First-principles data

L12 MgPt$_3$, (1 1 1) face, film thickness 9.0 Å / DFT-PBEsol / specific surface energy: 1.75 J m-2